Computed values

| Formula | Case | Theory | Remark | Relative enthalpy at 298 K (vs. separated reactants) [kJ mol⁻¹] |
|---|---|---|---|---|
| gas-phase encounter complex of MoCl5 and SiH3OH leading to Mo(OSiH3)Cl4 and HCl | doublet; second reactant: a molecular model of a lone silanol, in its smallest model; surface modeled: silica | r²SCAN-D4//ωB97X-D3(BJ) | not checked against measurements | -52.8 |